hexagonal MoS₂(0001)/cubic CdTe(111)B heterojunction / r2SCAN+rVV10 with HSE06 band edges / valence band offset of MoS₂ with respect to CdTe -0.576 eV / conduction band offset of MoS₂ with respect to CdTe -0.421 eV
P4/nmm LaOCl(001) on P21/c Ca3WO6(001) / r2SCAN+rVV10 with HSE06 band edges / valence band offset of LaOCl with respect to Ca₃WO₆ -0.574 eV / conduction band offset of LaOCl with respect to Ca₃WO₆ 0.409 eV
cubic KMgF₃(110)/cubic LaAlO₃(110) heterojunction, fit 3 / r2SCAN+rVV10 with HSE06 band edges / valence band offset of KMgF₃ with respect to LaAlO₃ -3.54 eV / conduction band offset of KMgF₃ with respect to LaAlO₃ 1.39 eV
Fm-3m SrS(100) on Pbcn MgTe2O5(010) / r2SCAN+rVV10 with HSE06 band edges / valence band offset of SrS with respect to MgTe₂O₅ 0.378 eV / conduction band offset of SrS with respect to MgTe₂O₅ 0.523 eV
TiO₂(100) (P4₂/mnm)/tetragonal SnO₂(101) heterojunction / r2SCAN+rVV10 with HSE06 band edges / valence band offset of TiO₂ with respect to SnO₂ 0.376 eV / conduction band offset of TiO₂ with respect to SnO₂ 0.898 eV
trigonal CaZn₂P₂(0001)/trigonal SrZn₂P₂(0001) heterojunction / r2SCAN+rVV10 with HSE06 band edges / valence band offset of CaZn₂P₂ with respect to SrZn₂P₂ 0.138 eV / conduction band offset of CaZn₂P₂ with respect to SrZn₂P₂ 0.189 eV
zinc-blende AlSb(110)/orthorhombic BaNb₂O₆(010) heterojunction / r2SCAN+rVV10 with HSE06 band edges / valence band offset of AlSb with respect to BaNb₂O₆ 3.95 eV / conduction band offset of AlSb with respect to BaNb₂O₆ 1.17 eV
CaFe2O4-type SrY₂O₄(100)/TiO₂(110) (P4₂/mnm) heterojunction / r2SCAN+rVV10 with HSE06 band edges / valence band offset of SrY₂O₄ with respect to TiO₂ 0.634 eV / conduction band offset of SrY₂O₄ with respect to TiO₂ 2.56 eV
cubic SrF₂(111)/rhombohedral Ba₂NF(01-12) heterojunction, fit 2 / r2SCAN+rVV10 with HSE06 band edges / valence band offset of SrF₂ with respect to Ba₂NF -7.73 eV / conduction band offset of SrF₂ with respect to Ba₂NF -0.501 eV
cubic GaAs(110)/orthorhombic AlGaN₂(100) [wurtzite (11-20)] heterojunction / r2SCAN+rVV10 with HSE06 band edges / valence band offset of GaAs with respect to AlGaN₂ 1.95 eV / conduction band offset of GaAs with respect to AlGaN₂ -1.13 eV
P-3m1 MgCl2(0001) on R3m InGaZnO4(11-20) / r2SCAN+rVV10 with HSE06 band edges / valence band offset of MgCl₂ with respect to InGaZnO₄ -1.98 eV / conduction band offset of MgCl₂ with respect to InGaZnO₄ 2.04 eV
P41212 SiO2(100) on P21/c HfO2(10-1) / r2SCAN+rVV10 with HSE06 band edges / valence band offset of SiO₂ with respect to HfO₂ -0.278 eV / conduction band offset of SiO₂ with respect to HfO₂ 1.61 eV
cubic Ge(110)/mullite-type Bi₂Al₄O₉(100) heterojunction / r2SCAN+rVV10 with HSE06 band edges / valence band offset of Ge with respect to Bi₂Al₄O₉ 2.76 eV / conduction band offset of Ge with respect to Bi₂Al₄O₉ -0.427 eV
trigonal SnS₂(0001)/hexagonal WS₂(0001) heterojunction / r2SCAN+rVV10 with HSE06 band edges / valence band offset of SnS₂ with respect to WS₂ -1.82 eV / conduction band offset of SnS₂ with respect to WS₂ -1.04 eV
R-3c GaF3(01-12) on Pbcn BiVO4(010) / r2SCAN+rVV10 with HSE06 band edges / valence band offset of GaF₃ with respect to BiVO₄ -2.87 eV / conduction band offset of GaF₃ with respect to BiVO₄ 1.34 eV
cubic BaF₂(110)/rhombohedral Sr₃P₂O₈(01-12) heterojunction / r2SCAN+rVV10 with HSE06 band edges / valence band offset of BaF₂ with respect to Sr₃P₂O₈ -2.13 eV / conduction band offset of BaF₂ with respect to Sr₃P₂O₈ -0.826 eV